Ta₂HfC (Cmcm); LDA (remark: doubtful: it includes the strain energy of another functional's geometry); energy measured from that of the Cmmm ordering with an unlike-pair fraction of 67% 125.7 meV/atom